Calculated properties

DFT (r2SCAN) gives Sc5Sn3As [P63/mcm] a maximum ρλ over the transport axes of 62.6 ×10⁻¹⁶ Ω m².